compound & symmetry & system & method & remark & result \\
\hline
a-ZrO$_{2}$ & - & Ni in an interstitial position (Ni$_\text{i}$), mean over sites & HSE06 hybrid DFT & this method failed its lab check; a learned potential made the glass; the carrier often lies away from the defect & transition level (+4/+3) above E$_{v}$ 1.33 eV; transition level (+4/+3) below E$_{c}$ 3.88 eV; transition level (+4/+2) above E$_{v}$ 1.05 eV; transition level (+4/+2) below E$_{c}$ 4.16 eV \\
chalcopyrite CuBSe$_{2}$ & - & Mg replacing Cu (Mg$_\text{Cu}$) & HSE06 hybrid DFT & - & transition level (+1/-1) above E$_{v}$ 1.90 eV; transition level (+1/-1) below E$_{c}$ 0.49 eV \\
silicon diphosphate & P6$_{3}$/m, #176 & Nb replacing Si (Nb$_\text{Si}$) & r2SCAN with HSE06 band edges & further charges may be stable & donor level (+1/0) above E$_{v}$ 4.11 eV; donor level (+1/0) below E$_{c}$ 4.08 eV \\
skutterudite Ge$_{3}$Ir$_{2}$S$_{3}$ & - & Ge vacancy (V$_\text{Ge}$), site 18f at 0.02 0.18 0.34 & HSE06 hybrid DFT & - & acceptor level (0/-1) above E$_{v}$ 0.24 eV; acceptor level (0/-1) below E$_{c}$ 1.35 eV; double acceptor level (-1/-2) above E$_{v}$ 0.59 eV; double acceptor level (-1/-2) below E$_{c}$ 1.00 eV; triple acceptor level (-2/-3) above E$_{v}$ 1.38 eV; triple acceptor level (-2/-3) below E$_{c}$ 0.21 eV \\
Cu$_{2}$CdSiTe$_{2}$Se$_{2}$ & Fmm2, #42 & Ni replacing Cu (Ni$_\text{Cu}$) & DD-RSH-CAM & - & donor level (+1/0) above E$_{v}$ 1.16 eV; donor level (+1/0) below E$_{c}$ 0.30 eV \\
copper zinc tin sulphide & I-42m, #121 & antisite Zn on the Sn sublattice (Zn$_\text{Sn}$) & HSE06 hybrid DFT & further charges may be stable & double acceptor level (-1/-2) above E$_{v}$ 0.56 eV; double acceptor level (-1/-2) below E$_{c}$ 0.60 eV \\
ilmenite-type magnesium metagermanate & R-3, #148 & Ge self-interstitial (Ge$_\text{i}$) & r2SCAN with HSE06 band edges & further charges may be stable & transition level (+4/+2) above E$_{v}$ 3.32 eV; transition level (+4/+2) below E$_{c}$ 2.61 eV; transition level (+2/0) above E$_{v}$ 4.64 eV; transition level (+2/0) below E$_{c}$ 1.29 eV \\
GST-124 & R3m, #160 & F replacing Te (F$_\text{Te}$), site 3a at 0 0 0.11 & HSE06 hybrid DFT & further charges may be stable & transition level (+1/-1) above E$_{v}$ 0.07 eV; transition level (+1/-1) below E$_{c}$ 0.33 eV \\